rev-vdW-DF2 run on elementary step cyclo[C(CHCH)CHCHCHCHCH]* + O* -> cyclo[C(CHC)CHCHCHCHCH]* + OH* on the Ru(10-11) surface finished: C-H distance in the transition state (breaking bond) = 1.34 Å, H-O distance in the transition state (forming bond) = 1.37 Å, magnitude of the transition state's imaginary frequency (rigid slab) = 1443 cm-1, net Bader charge on the adsorbate in the transition state = -1.48 e, zero-point correction to the forward barrier = -0.15 eV
RPBE//r2SCAN+rVV10 run on 4H-SiC(0001), with one OH on each top Si atom, after replacing 6.1 OH per nm² by Cl, 0.98 nm² cell (remark: on the hexagonally stacked one of this polytype's two terraces; r2SCAN+rVV10 missed its lab check on level shifts; the starting surface has a lower form) finished: shift of the vacuum level from the unmodified surface (against the potential deep in the slab) = 0.73 eV
r2SCAN on r2SCAN+rVV10 geometries run on a-HfO2 with OH coverage of 6.7 nm⁻², surface Hf atom (bonded to 6 O, and to Cl of the adsorbate; 1.4 Å below the adsorbate-free surface's top heavy atom) beside reacted MoOCl4 (split into Cl3MoO (on O) and Cl (on Hf)), coverage 0.84 per nm² (remark: one small patch, and a learned potential made the glass; other products may be lower) finished: Bader charge of Hf (ground state) = 2.65 e, Bader charge of Hf (with the core hole, counting its charge) = 2.77 e
RPBE ΔSCF on r2SCAN+rVV10 geometries run on bare (110) face of RuAl, surface Al atom (bonded to 6 Ru and 4 Al, and to Mg of the adsorbate; 0.1 Å below the adsorbate-free surface's top heavy atom) beside reacted MgCp2 (split into C5H5Mg (on Al and Ru) and C5H5 (on Ru)), coverage 1.00 per nm² (remark: its lab check passed, but had no case like this; other products may be lower) finished: core-level Al 2p3/2 binding-energy shift (relative to the substrate's own line) = 0.07 eV
rev-vdW-DF2 run on gaseous Al2Br6 in the saturated vapor over solid Al2Br6, molecular crystal, space group P21/c, 2 formula units per primitive cell (remark: this method missed its lab check on differences between like compounds; melting and decomposition are ignored; a very soft mode may overstate the entropy and pressure; this functional's sublimation energies depend on the pseudopotentials) finished: mole fraction (at the temperature where the vapor pressure is 1 Torr) = 1
harmonic transition-state theory on optB88-vdW//rev-vdW-DF2 run on the reaction SiFCH3* → SiCH3* + F* on Si-terminated MnP-type RhSi(011) (axes b < a < c) (remark: the same calculation in rev-vdW-DF2 missed its lab check on barriers) finished: log10 of the forward rate constant in s⁻¹ (200 °C) = 8.6, log10 of the forward rate constant in s⁻¹ (300 °C) = 9.3, log10 of the forward rate constant in s⁻¹ (400 °C) = 9.8, log10 of the backward rate constant in s⁻¹ (300 °C, per site at unit coverages) = 9.0
PBE0-D3(BJ)/SMD//B3LYP-D4 run on aqueous-phase hydrolysis of the In-O linkage by H3O⁺ in the InF2(H2O)-OIn(OH)2(H2O) cluster representing In2O3, 3 further explicit waters, etchant at 1 mol/L, hydrolysis (remark: this method missed its lab check; the metal has fewer neighbors than in many solids, so may react far more easily than its film; the metal may hold too few waters; ωB97M-V's barriers on metals are below measured ones; forms with a further bridge, which can be much lower, were left out) finished: Gibbs energy barrier at 25 °C (largest rise from the reactants or any minimum reached first) = 43.4 kJ/mol, log10 of the Eyring rate per bond in s⁻¹ (25 °C, 1 mol/L of etchant) = 5.2
PBEsol on HSE06 geometries run on zinc blende SiGe, interstitial B atom (B_i), an ordered alloy, charge 0, spin 1/2, about Cs symmetry, nucleus: Si with 1 B at 1.95 Å and 3 Ge at 2.38 to 2.45 Å, 3.31 Å from the atom with the most spin (remark: this charge is never the stable one) finished: net spin on the atom (in its Voronoi cell) = 0.021 electrons
DFT (r2SCAN) run on amorphous In-Zn oxide (In:Zn = 1:5), O atom (bonded to 2 In and 2 Zn; 2.83 Å from the defect) at interstitial H (charge +1; as a hydroxyl; nearest metals Zn at 2.4 Å, Zn at 2.5 Å, Zn at 2.6 Å, Zn at 2.6 Å and Zn at 2.7 Å) (remark: such values missed their lab check; a learned potential made the glass; includes a lasting rearrangement of the glass) finished: quadrupole coupling C_Q of ¹⁷O = 3.75 MHz, field-gradient asymmetry η = 0.19
DFT (r2SCAN) run on an extra In atom in organosilicate glass (SiCOH) with one methyl group to three Si, charge +1, mean over cells (remark: the glass is a bond-switching model) finished: Bader charge of In (at the transition state of migration) = 0.90 e, net spin moment (at the transition state of migration) = 0 μB, distance from In to its nearest atom (at the transition state of migration) = 2.58 Å, strain energy of the glass (at the transition state of migration) = 0.39 eV
PBEsol on r2SCAN geometries run on copper (Cu) (space group Fm-3m), sulfur at a substitutional copper site at the extrinsic stacking fault on the (111) plane (remark: not checked against measurements) finished: segregation energy (on the site nearest the fault plane, negative if bound) = -0.160 eV
LDA + Landauer transport run on Co substituting for Al at the Σ3 (112)[1-10] symmetric tilt grain boundary in CsCl-type NiAl, 4.98 solute atoms per nm² (remark: the same calculation in r2SCAN missed its lab check on pure metals' clean boundaries; the solute changed the boundary's structure; the functionals differ widely on the added resistance; what a magnetic solute adds depends strongly on the functional; the functionals differ on the solute's moment; may not be converged; its magnetic state is unsure) finished: specific resistance added to the clean boundary's = 0.457 fΩ m², specific resistance = 0.731 fΩ m², mean electron reflection probability = 43.4 %, Landauer conductance per area = 0.5946 ×10¹⁵ S/m²
DFT (r2SCAN) run on amorphous In-Zn oxide (In:Zn = 1:3), O atom (bonded to 1 In and 3 Zn; 3.76 Å from the defect) at an O vacancy (charge +2; the missing O was bonded to 3 In and 1 Zn; nearest metals In at 2.0 Å, In at 2.2 Å, In at 2.6 Å, Zn at 2.8 Å and Zn at 2.9 Å) (remark: not checked against measurements; a learned potential made the glass; includes a lasting rearrangement of the glass; without the cell's charged background, about 0.2 eV higher per unit of positive charge; with the core hole its sign may differ) finished: initial-state O 1s binding-energy shift (relative to its element's mean in the defect-free film) = 0.34 eV, initial-state O 1s binding-energy shift (relative to the same atom without the defect) = -0.08 eV
ωB97M-V//PBE0-D3(BJ) run on the gas-phase reaction Ga(NMe2) → Ga + NMe2 (remark: not checked against measurements) finished: bond dissociation enthalpy at 298 K = 298.9 kJ/mol, Gibbs energy of reaction at 298 K and 1 bar = 260 kJ/mol, Gibbs energy of reaction at 500 K and 1 bar = 233 kJ/mol, Gibbs energy of reaction at 700 K and 1 bar = 206 kJ/mol
transition-state theory on r2SCAN+rVV10 run on pristine Mo(110), MoOF4 adsorbed on a full inhibitor layer of acetylacetone (enol) (bound by Hacac → C5H7O2* + ½ H2; 3.3 per nm²), less one molecule per cell,, 1.54 nm² cell (remark: not checked against measurements; with estimated vibrations) finished: Arrhenius activation energy of molecular desorption (400 °C) = 3.19 eV, log10 of the prefactor of molecular desorption in s⁻¹ (400 °C) = 17.2, log10 of the rate constant of molecular desorption in s⁻¹ (250 °C) = -13.5, log10 of the rate constant of molecular desorption in s⁻¹ (400 °C) = -6.7, log10 of the rate constant of molecular desorption in s⁻¹ (550 °C) = -2.3
r2SCAN+rVV10 run on wz-Al0.67Sc0.33N with a cation-site Ga concentration of 16.7%, (0001) film at +1% biaxial strain, one quasi-random Al24Sc16Ga8N48 cell, uniform polarization reversal through the layered hexagonal structure (remark: this method missed its lab check; real films switch at far lower fields) finished: intrinsic coercive field from the path's steepest slope (forward) = 20.0 MV/cm, intrinsic coercive field from the path's steepest slope (backward) = 20.0 MV/cm
PBEsol ΔSCF on r2SCAN geometries run on c-elemental silicon, defect pair of a Bi substitutional and a B substitutional (Bi_Si–B_Si), charge 0, atom: Si with 3 Si at 2.34 Å and 1 Bi at 2.64 Å, 2.6 Å from the defect (remark: such values missed their lab check; one k-point can split like atoms by about 0.3 eV; the frozen core may make Si's shifts 10 to 20% too large) finished: core-level Si 2p binding-energy shift (relative to the perfect crystal) = 0.13 eV
DFT (r2SCAN) run on chlorine incorporated in place of oxygen in an amorphous oxide of In, Ga and Zn in the atomic ratio 4:2:3, at an O site originally bonded to In at 2.05 Å, In at 2.10 Å, In at 2.11 Å, Fermi level at the conduction band minimum, against ½Cl2 and ½O2 (remark: a learned potential made the glass; not checked against measurements; one site in one model; in a larger cell the conduction band may take its electrons; includes a lasting rearrangement of the glass) finished: formation energy (charge -1) = 3.36 eV
r2SCAN+rVV10 run on Si dangling bond backed by three Si atoms near the interface of SiO2 on Si0.75Ge0.25(001) under strain to Si, 0.8 Å into the Si0.75Ge0.25 from interface 2, total charge 0, reaction: Si• + HF → Si-F + H (remark: one path at one site in one model; the released atom ends up bonded, not free; not checked against measurements) finished: energy of the initial state relative to the neutral dangling bond alone and HF in the gas = -0.28 eV, energy of the transition state relative to the neutral dangling bond alone and HF in the gas = 0.76 eV, reaction energy from separated reactants to separated products = 0.27 eV
LC-ωPBE-D3(BJ)/SMD//B3LYP-D4 with no outer waters and a literature proton hydration energy run on half-reaction [Fe(CN)2(H2O)4]⁺(aq) + e⁻ → [Fe(CN)2(H2O)4](aq), ligand, in any protonation state: cyanide (remark: the same calculation in ωB97M-V/SMD missed its lab check; the method's mean absolute error on like measurements is 0.44 V) finished: standard reduction potential vs SHE = 1.45 V
ωB97M-V without VV10//ωB97X-D3(BJ) run on gaseous Si(CH2tBu)Cl3, name: trichloro(neopentyl)silane (remark: not checked against measurements) finished: mean static electronic polarizability = 18.7 Å³
HSE06 on r2SCAN geometries run on amorphous indium gallium zinc oxide with an atomic ratio of In:Ga:Zn = 3:2:1, Ga atom (bonded to 5 O; 3.98 Å from the defect) at interstitial H (charge +1; as a hydroxyl; nearest metals In at 2.4 Å, In at 2.6 Å, Ga at 2.6 Å, Ga at 2.6 Å and Zn at 2.7 Å) (remark: such values missed their lab check; a learned potential made the glass) finished: quadrupole coupling C_Q of ⁷¹Ga = 21.5 MHz
r2SCAN+rVV10//rev-vdW-DF2 run on layer of adsorbed C6H6 on Si-terminated TiSi(210) (lattice parameters b < c < a), 1.95 nm² cell (remark: not checked against measurements) finished: mean adsorption energy per adsorbate (negative if bound) (0.5 per nm²) = -0.70 eV, mean adsorption energy per adsorbate (negative if bound) (1.0 per nm²) = -0.70 eV, mean adsorption energy per adsorbate (negative if bound) (1.5 per nm²) = -0.69 eV, mean adsorption energy per adsorbate (negative if bound) (2.1 per nm²) = -0.69 eV, mean adsorption energy per adsorbate (negative if bound) (2.6 per nm²) = -0.66 eV, mean adsorption energy per adsorbate (negative if bound) (3.1 per nm²) = -0.65 eV
RPBE//rev-vdW-DF2 run on reaction AlH2(Cp)* → AlH2* + (Cp)* on Al/Sc-terminated Al3Sc(111) finished: activation barrier from the adsorbed reactant = 0.22 eV, energy of the transition state relative to the gas-phase reactant = -0.51 eV